Within N12, Pd6AlSb in No. 38 (remark: doubtful: it includes the strain energy of another functional's geometry) is found to have an energy difference ΔE with respect to the P4/mmm ordered configuration of 2.417 meV/atom.